rev-vdW-DF2//r2SCAN+rVV10 predicts that the reaction [I]* + Hf(NMe2)4 → NMe2* + [I]Hf(NMe2)3 (Hf(NMe2)4 = tetrakis(dimethylamido)hafnium) at a full inhibitor layer of iodoethane (bound by EtI → C2H5* + I*; 1.7 per nm²), less one molecule per cell, on amorphous HfO2 film surface with an areal OH density of 6.7/nm² (1.19 nm² surface unit cell) (remark: not checked against measurements; in the adsorbed product the ligand only bridges to the surface; one patch of a glass that a learned potential made; other bonds change too) has an adsorbed-product state energy with respect to the isolated reactants of -1.55 eV.
PBEsol ΔSCF on HSE06 geometries predicts that a C atom (bonded to 1 H at 1.10 Å and 3 Si at 1.87 to 1.88 Å; 0.2 Å into the 4H-SiC from the interface) in a stack of SiO2/4H-SiC(1-100) stack (remark: atoms' shifts narrowly missed their lab check; one small model of the interface) has a C 1s core-level shift with respect to the mean binding energy in the 4H-SiC interior of 0.18 eV, a C 1s binding energy shift due to initial-state effects, relative to the average inside the 4H-SiC of -0.27 eV and a screening contribution to the C 1s binding energy shift relative to the average in the 4H-SiC interior of 0.45 eV.
transition-state theory on rev-vdW-DF2//r2SCAN+rVV10 gives isopropoxodimethylaluminium adsorbed on a full inhibitor layer of butanethiol (bound by BuSH → C4H9* + S* + ½ H2; 2.7 per nm²) on clean W(110) surface (at a gas pressure of 10 Pa, in a 1.48 nm² simulation cell) (remark: not checked against measurements; with estimated vibrations) a log10 of the equilibrium fractional coverage of the molecular (non-dissociated) precursor state at 250 °C, ignoring its reactions of -10.0.
r2SCAN predicts that orthorhombic Pca2_1 Hf0.5Zr0.5O2 with Al and Sc on 6.25% and 6.25% of the cation sites and compensating V_O on 3.12% of the O sites (stress-free, one Hf14Zr14Al2Sc2O62 SQS, homogeneous ferroelectric reversal, oxygen shifting across the cation planes via the Pbcm phase) (remark: not checked against measurements; a more distorted form of the stress-free polar phase is lower) has an energy barrier to polarisation reversal, ΔEb of 145.4 meV per formula unit, a relative energy of the reversed state (initial state = 0, dopants not redistributed) of 14.0 meV per formula unit and a spontaneous polarization Ps (half the switched charge along c) of 75.3 μC cm⁻².
HSE06 predicts that polar orthorhombic (Pca21) HfO2 with Dy on 12.5% of the cation sites and compensating vacancies on 3.12% of the O sites (stress-free, one quasi-random Hf28Dy4O62 cell, single domain, axis 1 the long one and 3 along the polarization as counted from fluorite) (remark: not checked against measurements) has a piezoelectric coefficient e33 of -0.65 C/m2, a piezoelectric coefficient e31 of -0.55 C/m2, a piezoelectric coefficient e32 of -0.99 C/m2, a piezoelectric coefficient e15 of 0.09 C/m2 and a piezoelectric coefficient e24 of 0.58 C/m2.
ωB97M-V//r2SCAN+rVV10 gives the reaction Al* + 3 F* + 3 HCOOH(g) → Al vacancy + Al(HCOO)3(g) + 3 HF(g) at a top Al atom (originally bonded to 2 O and 2 F) on amorphous Al2O3 with 7.2 F/nm² (surface unit cell of 1.11 nm²) (remark: r2SCAN+rVV10 missed its lab check on which materials etch; one patch of a glass that a learned potential made; the surface is metastable, as it has a lower form) an energy change of the overall reaction per etched atom of 2.97 eV.
a mean-field microkinetic model on optB88-vdW//rev-vdW-DF2 (worse than guessing on published processes) gives the two-step Ru(C6H6)(1,3-CHD) → NH3 dosing sequence for thermal atomic layer deposition of Ru on the (10-15) face of Ru (doses: 10 Pa for 2 s then 100 Pa for 10 s, with 5 s purges, chd: 1,3-cyclohexadiene) (remark: this model missed its lab check; every site acts as a step edge in the model; the precursor already loosens a ligand as it lands; the model has no sink for the precursor's carbon, so any that stays limits growth; no growth of Ru, with solid C favoured; that may be false, as this functional puts deposition too far uphill) a net Ru growth per cycle at 100 °C of 0.00 atoms/nm², a net Ru growth per cycle at 200 °C of 0.00 atoms/nm² and a net Ru growth per cycle at 400 °C of 0.15 atoms/nm².
RPBE//rev-vdW-DF2 predicts that atomic H adsorbed on Mo(110) precovered with 7.1 CH3 per nm² (1.12 nm² cell) (remark: the same calculation in rev-vdW-DF2 missed its lab check on clean surfaces) has a ΔEf (vs. H2(g)) of -0.41 eV and a weakening of adsorption relative to the clean surface (positive if weaker) of 0.17 eV.
r2SCAN predicts that trigonal SiO2 [P3121] (α-quartz, uniaxial compression along [10-10], all other stress components relaxed) has an interatomic distance of the most elongated Si-O neighbor pair at 10% strain in compression of 1.618 Å, an interatomic distance of the most elongated Si-O neighbor pair at 12% strain in compression of 1.619 Å, an interatomic distance of the most elongated Si-O neighbor pair at 14% strain in compression of 1.619 Å, an interatomic distance of the most elongated Si-O neighbor pair at 16% strain in compression of 1.619 Å, an interatomic distance of the most elongated Si-O neighbor pair at 18% strain in compression of 1.620 Å and an interatomic distance of the most elongated Si-O neighbor pair at 20% strain in compression of 1.622 Å.
ωB97M-V without VV10//ωB97X-D3(BJ) predicts that gaseous SnCl3(NEt2) (name: trichloro(diethylamido)tin) has a permanent dipole moment of 3.36 D.
harmonic transition-state theory on RPBE//rev-vdW-DF2 predicts that HCOOH(ads) → HCOO(ads) + H(ads) on Rh(111) at a Cl precoverage of 6.0 nm⁻² (1.01 nm² surface supercell) has a log10 of the reverse rate constant in s⁻¹ at 300 °C, per site at unit coverages of 9.0.
HSE06 + one-dimensional multiphonon theory predicts that gallium-site scandium neighboring the gallium vacancy in wurtzite GaN (spin state with total moment 2 μB for defect charge -1 and 1 μB for defect charge -2) (remark: the carrier changes its orbital on the way; from an extrapolated curve; other routes probably dominate; such values missed their lab check badly, and real capture can be far faster) has a direct MPE hole capture cross section at room temperature (initial charge -2) of 9.7e-20 cm², a direct MPE hole capture cross section at 150 K (initial charge -2) of 3.4e-20 cm², a direct MPE hole capture cross section at 450 K (initial charge -2) of 4.6e-19 cm², a hole capture coefficient Cp at room temperature by direct multiphonon capture, initial charge state -2 of 9.7e-13 cm³/s and a local Arrhenius activation energy of the cross-section for capturing a hole at charge -2, near 300 K of 0.08 eV.
transition-state theory on HSE06-D3(BJ)//r2SCAN+rVV10 predicts that the reaction BH2* + H* → BH* + H2(g) (elimination from an adsorbed fragment; the group's H leaves with the other site's H) at the two atoms of one dimer (Ge-BH2 and Ge-H) on hydrogen-passivated (2×1) reconstruction of the silicon (001) surface, outside the reaction site (surface cell area 2.36 nm²) (remark: not checked against measurements; other bonds change too; the surface rearranged as it relaxed) has a log10 kIS→TS (k in s⁻¹, IS = start of the path) at 400 °C of 2.7, a log10 kIS→TS (k in s⁻¹, IS = start of the path) at 600 °C of 5.5, a log10 kIS→TS (k in s⁻¹, IS = start of the path) at 800 °C of 7.3 and a log10 kIS→TS (k in s⁻¹, IS = start of the path) at 1000 °C of 8.5.
PBEsol predicts that Ru_3/GaAs(110) (clean surface) (energetically lowest form found, including reactive binding to the surface) (remark: the same calculation in r2SCAN+rVV10 missed its lab check; an atom lies within the surface; it reacts with the surface, and a lower structure may well be missing) has an energy per atom to break the cluster up completely into isolated adatoms on the surface of 1.08 eV, a per-atom energy with the bulk metal as zero of 1.17 eV and an E_bind per atom, free-atom reference (positive = stable) of 6.60 eV.
PBE0-D3(BJ) on r2SCAN+rVV10 geometries gives the reaction B-O + NH3 → B-NH2 + H-O of one molecule with one B-O bond in amorphous Si30B8O72 (borosilicate glass, 4 B : 15 Si) (typical-bond average, N = 3) (remark: the same calculation in r2SCAN+rVV10 missed its lab check on reaction energies; the glass is a bond-switching model) an E(product) − E(empty glass) − E(free molecule) of 0.24 eV.
r2SCAN predicts that an O atom (bonded to 1 In, 2 Ga and 1 Zn; 2.68 Å from the defect) at interstitial H (charge -1; as a hydroxyl; nearest metals Zn at 2.5 Å, Ga at 2.6 Å, In at 2.8 Å, In at 2.9 Å and In at 3.0 Å) in amorphous In-Ga-Zn oxide (In:Ga:Zn = 2:3:1) (remark: such values missed their lab check; a learned potential made the glass; metals trap two of the electrons, and in HSE06 such forms are almost never as stable as charge +1; includes a lasting rearrangement of the glass) has an electric quadrupole coupling constant C_Q of the O-17 nucleus of -2.06 MHz and a quadrupolar asymmetry parameter ηQ of 0.53.